DFT results

1. Mo(110) (bare) against a-Si₃N₄ terminated by NH₂ at 4.3 per nm² and NH at 4.3 per nm², initial uptake of MoCl5 after the inhibitor trichloro(propyl)silane (100 Pa; a layer with a one-molecule gap in each cell wherever it stays), partial pressure of the precursor: 10 Pa: transition-state theory on rev-vdW-DF2//r2SCAN+rVV10 (no better than guessing on published processes) (remark: this method missed its lab check on sticking probabilities; first steps on ideal surfaces, not a film's selectivity; one patch of a glass that a learned potential made; the slab has a lower form; this approach missed its lab check on selectivity; uptake on Mo(110) may be too high; uptake on Si3N4 is rough) log10 of the uptake rate ratio of Mo(110) to Si₃N₄ at 250 °C 12.4